DFT results

Within scalar-relativistic r²SCAN, an isolated neutral Ga–Mo atom pair (lowest electronic state identified) is found to have a HOMO energy at 2.2 Å of -3.83 eV and a HOMO energy at 2.4 Å of -3.57 eV.

Within scalar-relativistic r²SCAN, an isolated neutral N–Rb atom pair (lowest electronic state identified) is found to have a HOMO energy at 1.6 Å of -4.22 eV, a HOMO energy at 1.8 Å of -3.64 eV, a HOMO energy at 2 Å of -3.04 eV and a HOMO energy at 2.2 Å of -2.61 eV.

an isolated neutral Fe–Zr atom pair (lowest electronic state identified) was studied in scalar-relativistic r²SCAN, where its HOMO energy at 0.6 Å equals -3.17 eV, its HOMO energy at 0.7 Å equals -3.65 eV, its HOMO energy at 0.8 Å equals -3.80 eV, its HOMO energy at 0.9 Å equals -3.77 eV, its HOMO energy at 1 Å equals -3.72 eV and its HOMO energy at 1.1 Å equals -3.67 eV.

Within scalar-relativistic r²SCAN, an isolated neutral V–Kr atom pair (lowest electronic state identified) is found to have a HOMO energy at 1.2 Å of -3.87 eV, a HOMO energy at 1.3 Å of -3.64 eV, a HOMO energy at 1.4 Å of -3.49 eV, a HOMO energy at 1.5 Å of -3.31 eV, a HOMO energy at 1.6 Å of -3.07 eV and a HOMO energy at 1.8 Å of -2.71 eV.

an isolated neutral Ar–Zn atom pair (lowest electronic state identified) was studied in scalar-relativistic r²SCAN, where its HOMO energy at 1.8 Å equals -4.39 eV, its HOMO energy at 2 Å equals -4.72 eV, its HOMO energy at 2.2 Å equals -5.06 eV, its HOMO energy at 2.4 Å equals -5.36 eV, its HOMO energy at 2.6 Å equals -5.61 eV and its HOMO energy at 2.8 Å equals -5.81 eV.

Within scalar-relativistic r²SCAN, an isolated pair of neutral Cd and Tl atoms (lowest electronic state found) is found to have a HOMO energy at 0.9 Å of -6.55 eV, a HOMO energy at 1 Å of -6.69 eV, a HOMO energy at 1.1 Å of -5.71 eV, a HOMO energy at 1.2 Å of -4.69 eV, a HOMO energy at 1.3 Å of -5.31 eV and a HOMO energy at 1.4 Å of -5.06 eV.

Within scalar-relativistic r²SCAN, an isolated pair of neutral P and Pd atoms (lowest electronic state found) is found to have a HOMO energy at 1.2 Å of -5.13 eV, a HOMO energy at 1.3 Å of -4.99 eV, a HOMO energy at 1.4 Å of -4.92 eV, a HOMO energy at 1.5 Å of -4.91 eV, a HOMO energy at 1.6 Å of -4.93 eV and a HOMO energy at 1.8 Å of -5.01 eV.

Within scalar-relativistic r²SCAN, an isolated pair of neutral Ca and Sc atoms (lowest electronic state found) is found to have a HOMO energy at 0.5 Å of -5.88 eV, a HOMO energy at 0.6 Å of -6.70 eV, a HOMO energy at 0.7 Å of -5.47 eV, a HOMO energy at 0.8 Å of -4.81 eV, a HOMO energy at 0.9 Å of -3.45 eV and a HOMO energy at 1 Å of -4.30 eV.

Within scalar-relativistic r²SCAN, an isolated neutral Ag–Te atom pair (lowest electronic state identified) is found to have a HOMO energy at 1.4 Å of -5.62 eV, a HOMO energy at 1.5 Å of -5.44 eV, a HOMO energy at 1.6 Å of -5.32 eV, a HOMO energy at 1.8 Å of -5.18 eV, a HOMO energy at 2 Å of -5.10 eV and a HOMO energy at 2.2 Å of -5.05 eV.

Within scalar-relativistic r²SCAN, an isolated pair of neutral S and As atoms (lowest electronic state found) is found to have a HOMO energy at 0.2 Å of -4.34 eV, a HOMO energy at 0.25 Å of -4.51 eV, a HOMO energy at 0.3 Å of -4.53 eV, a HOMO energy at 0.35 Å of -4.39 eV, a HOMO energy at 0.4 Å of -3.11 eV and a HOMO energy at 0.45 Å of -2.82 eV.

Within scalar-relativistic r²SCAN, an isolated neutral Ne–Ni atom pair (lowest electronic state identified) is found to have a HOMO energy at 0.45 Å of -7.73 eV, a HOMO energy at 0.5 Å of -7.75 eV, a HOMO energy at 0.6 Å of -6.63 eV, a HOMO energy at 0.7 Å of -5.91 eV, a HOMO energy at 0.8 Å of -5.59 eV and a HOMO energy at 0.9 Å of -5.31 eV.

an isolated neutral Ti–Sn atom pair (lowest electronic state identified) was studied in scalar-relativistic r²SCAN, where its HOMO energy at 0.25 Å equals -2.69 eV, its HOMO energy at 0.3 Å equals -4.83 eV, its HOMO energy at 0.35 Å equals -4.54 eV, its HOMO energy at 0.4 Å equals -4.68 eV, its HOMO energy at 0.45 Å equals -4.56 eV and its HOMO energy at 0.5 Å equals -3.90 eV.

an isolated neutral Ga–Ba atom pair (lowest electronic state identified) was studied in scalar-relativistic r²SCAN, where its HOMO energy at 0.7 Å equals -3.71 eV, its HOMO energy at 0.8 Å equals -2.86 eV, its HOMO energy at 0.9 Å equals -2.90 eV, its HOMO energy at 1 Å equals -3.02 eV, its HOMO energy at 1.1 Å equals -3.10 eV and its HOMO energy at 1.2 Å equals -3.14 eV.

an isolated neutral Mg–Cr atom pair (lowest electronic state identified) was studied in scalar-relativistic r²SCAN, where its HOMO energy at 0.15 Å equals -5.14 eV, its HOMO energy at 0.2 Å equals -4.95 eV, its HOMO energy at 0.25 Å equals -5.09 eV, its HOMO energy at 0.3 Å equals -5.34 eV, its HOMO energy at 0.35 Å equals -4.34 eV and its HOMO energy at 0.4 Å equals -4.76 eV.

an isolated neutral F–Rb atom pair (lowest electronic state identified) was studied in scalar-relativistic r²SCAN, where its HOMO energy at 1 Å equals -3.10 eV, its HOMO energy at 1.1 Å equals -3.07 eV, its HOMO energy at 1.2 Å equals -3.09 eV, its HOMO energy at 1.3 Å equals -3.25 eV, its HOMO energy at 1.4 Å equals -3.68 eV and its HOMO energy at 1.5 Å equals -4.25 eV.

an isolated pair of neutral Mn and Br atoms (lowest electronic state found) was studied in scalar-relativistic r²SCAN, where its HOMO energy at 0.25 Å equals -4.09 eV, its HOMO energy at 0.3 Å equals -4.60 eV, its HOMO energy at 0.35 Å equals -2.60 eV, its HOMO energy at 0.4 Å equals -2.84 eV, its HOMO energy at 0.45 Å equals -3.04 eV and its HOMO energy at 0.5 Å equals -3.03 eV.